Mg2CdZnS4 (Cm, No. 8) | DFT-PBE | hole mass (harmonic mean over directions) 0.571 m_e
high quartz (silica), +4.5% (0001) biaxial strain, out-of-plane dimension fixed | DFT-PBEsol (remark: doubtful) | hole mass (harmonic mean over directions) 2.711 m_e
YTaO4 (P-4m2) | DFT-PBEsol | hole mass (harmonic mean over directions) 1.370 m_e
La4O3S3 (P2/m, No. 10), under 1.5 GPa pressure | DFT-PBEsol (remark: doubtful) | hole mass (harmonic mean over directions) 0.622 m_e
YAlO3 (R32), -3% uniaxial strain along [0001] | DFT (LDA) (remark: doubtful) | hole mass (harmonic mean over directions) 1.729 m_e
indium monosulfide, freestanding sheet, uniaxial Δa/a_0 = +2.4%, with a the shortest lattice vector | DFT-r2SCAN (remark: doubtful) | hole mass (harmonic mean over directions) 3.203 m_e
zinc silicon nitride (R-3m, No. 166), [0001]–[11-20] shear strain: +1.8% | DFT (LDA) (remark: doubtful) | hole mass (harmonic mean over directions) 0.653 m_e
In2GeHfO7 (Cm, No. 8) | DFT-PBE (remark: doubtful) | hole mass (harmonic mean over directions) 2.381 m_e
Nb2O5 (Pmmn), +2.25% biaxial strain in the (010) plane | DFT-r2SCAN | hole mass (harmonic mean over directions) 2.131 m_e | energy relative to the unstrained cell 9.121 meV/atom | mean in-plane stress, positive in tension 4.673 GPa
ZnSnN2 (R-3m) | DFT (LDA) (remark: doubtful) | hole mass (harmonic mean over directions) 0.620 m_e
NbVMoO8 (Cm) | LDA+U | hole mass (harmonic mean over directions) 2.112 m_e
ordered Ge0.25Si0.75O2 (Cmmm, No. 65), (001) plane strained biaxially by +0.8% | DFT-PBEsol | hole mass (harmonic mean over directions) 1.294 m_e | energy relative to the unstrained cell 1.534 meV/atom | mean in-plane stress, positive in tension 3.605 GPa
Cu6Hg3As4S12 (R3, No. 146) | DFT-PBE (remark: doubtful: the gap is so narrow that the bands may be inverted) | hole mass (harmonic mean over directions) 0.209 m_e
CdMg3S2Te2 (Cmm2, No. 35) | DFT-r2SCAN | hole mass (harmonic mean over directions) 0.503 m_e
cubic SrTiO3 (Pm-3m), at 6 GPa | DFT-PBE (remark: doubtful) | hole mass (harmonic mean over directions) 1.125 m_e
spinel cadmium indium sulfide | DFT-PBEsol | hole mass (harmonic mean over directions) 0.932 m_e [experiment: hole mass = 0.3 m_e]